According to DFT (r2SCAN), the (101) surface of Pd2OCl2 in I41/amd (ending in Cl over Pd, from the bulk band edges) has an ionization energy of 6.62 eV. At the r²SCAN+rVV10 level, the (110) surface of Cs2Ge2Se5 in C2/c (ending in Cs over Se and 2 Se, from the bulk band edges) shows an ionization energy of 4.41 eV. At the DFT (r2SCAN) level, the (010) surface of monoclinic Ca2InRhO6 in P2_1/c (outermost layer O, subsurface O and Ca, from the bulk band edges) shows an ionization energy of 5.69 eV. According to hybrid DFT (HSE06), the (101) surface of orthorhombic Y2S3 in Pnma (outermost layer S, subsurface S and YS, from the bulk band edges) has an ionization energy of 6.52 eV. According to DFT (r2SCAN), the (110) surface of orthorhombic La4As2O3S6 in Iba2 (outermost layer S, subsurface As and S, from the bulk band edges) has an ionization energy of 5.65 eV. At the hybrid DFT (HSE06) level, the (10-1) surface of triclinic Cs(C2HO4)(C2H2O4)·2H2O in P-1 (outermost layer O, subsurface 2 H, from the bulk band edges) shows an ionization energy of 7.48 eV. At the hybrid DFT (HSE06) level, the (100) surface of alpha-ZnSO4 (outermost layer O, subsurface S and 3 O, from the bulk band edges) shows an ionization energy of 10.94 eV. At the DFT (r2SCAN) level, the (110) surface of BeCdSi2As4 in I-4 (ending in CdSiAs2 over As, from the bulk band edges) shows an ionization energy of 5.15 eV. According to DFT (r2SCAN), the (201) surface of tetragonal NdHO in P4/nmm (outermost layer H3O3, subsurface HO, from the bulk band edges) (remark: 4f levels left out) has an ionization energy of 5.30 eV. At the hybrid DFT (HSE06) level, the (100) surface of orthorhombic Ba2ZnSe3 in Pnma (outermost layer half a layer of Ba, subsurface Se, from the bulk band edges) shows an ionization energy of 4.91 eV. According to r²SCAN+rVV10, the (001) surface of chalcopyrite MgSnAs2 in I-42d (outermost layer half a layer of As, subsurface MgSn, from the bulk band edges) has an ionization energy of 5.37 eV. At the hybrid DFT (HSE06) level, the (100) surface of monoclinic CrTe3 in P2_1/c (outermost layer Te, subsurface 2 Te, from the bulk band edges) shows an ionization energy of 5.39 eV. At the hybrid DFT (HSE06) level, the (-111) surface of triclinic BiTe2Br4 in P-1 (outermost layer Br, subsurface Br and Br, from the bulk band edges) shows an ionization energy of 7.04 eV. At the hybrid DFT (HSE06) level, the (100) surface of AgCrP2S6 in P2/c (ending in S over 2 S, from the bulk band edges) shows an ionization energy of 6.57 eV. At the hybrid DFT (HSE06) level, the (011) surface of breyite (CaSiO3) (outermost layer O, subsurface CaO2, from the bulk band edges) shows an ionization energy of 7.97 eV. At the hybrid DFT (HSE06) level, the (01-12) surface of rhombohedral K2LiAlF6 in R-3m (outermost layer K, subsurface F, from the bulk band edges) shows an ionization energy of 8.54 eV. At the hybrid DFT (HSE06) level, the (10-10) surface of wurtzite MgTe (outermost layer MgTe, subsurface MgTe, from the bulk band edges) shows an ionization energy of 6.43 eV. According to hybrid DFT (HSE06), the (011) surface of orthorhombic Cs3AsSe4 in Pnma (outermost layer Se, subsurface Cs, from the bulk band edges) has an ionization energy of 5.28 eV. According to hybrid DFT (HSE06), the (010) surface of monoclinic TbCuS2 in P2_1/c (outermost layer Tb, subsurface S, from the bulk band edges) (remark: 4f levels left out) has an ionization energy of 4.06 eV. At the r²SCAN+rVV10 level, the (101) surface of stibnite Sb2S3 in Pnma (outermost layer S, subsurface S, from the bulk band edges) shows an ionization energy of 6.09 eV. According to DFT (r2SCAN), the (110) surface of orthorhombic Ti3Sn7O20 in Cmmm (outermost layer 5 O, subsurface Ti2Sn3, from the bulk band edges) has an ionization energy of 8.03 eV. According to DFT (r2SCAN), the (01-12) surface of 21R-SiC (outermost layer Si, subsurface C, Si, C and Si, from the bulk band edges) has an ionization energy of 6.07 eV. When SiC (phase not stated) is measured, the ionisation energy is 6.5 eV (approximate value). According to hybrid DFT (HSE06), the (10-2) surface of monoclinic Mn3(PO4)2 in P2_1/c (outermost layer O, subsurface MnO, from the bulk band edges) has an ionization energy of 7.24 eV. According to DFT (r2SCAN), the (110) surface of melilite-type Ba2ZnGe2O7 (outermost layer GeO, subsurface 2 O, from the bulk band edges) has an ionization energy of 6.84 eV. At the DFT (r2SCAN) level, the (011) surface of orthorhombic BaZn2(BO3)2 in P2_12_12_1 (outermost layer Zn, subsurface BO4, from the bulk band edges) shows an ionization energy of 6.24 eV. At the hybrid DFT (HSE06) level, the (001) surface of LaY2TaO7 in Cmcm (ending in Y2O3 over 2 O, from the bulk band edges) shows an ionization energy of 5.91 eV. According to DFT (r2SCAN), the (100) surface of pyrite-type OsS2 in Pa-3 (outermost layer S, subsurface Os, from the bulk band edges) has an ionization energy of 5.19 eV. According to r²SCAN+rVV10, the (001) surface of Cu2CdGeTeSe3 in Cm (ending in half a plane of Cu over 2 Se, from the bulk band edges) has an ionization energy of 4.91 eV. According to hybrid DFT (HSE06), the (11-20) surface of CaIn2SnO6 in R3 (ending in O over O and O, from the bulk band edges) has an ionization energy of 8.07 eV. At the DFT (r2SCAN) level, the (010) surface of MgZn2O3 in Cc (ending in MgZnO2 over Zn2O2, from the bulk band edges) shows an ionization energy of 5.79 eV. At the hybrid DFT (HSE06) level, the (1110) surface of tetragonal ordered Mg0.2Hg0.8S in I-4m2 (outermost layer MgHg4S5, subsurface MgHg4S5, from the bulk band edges) shows an ionization energy of 6.20 eV. According to hybrid DFT (HSE06), the (01-12) surface of rhombohedral YbAgO2 in R-3m (outermost layer O, subsurface YbAg, from the bulk band edges) has an ionization energy of 6.04 eV.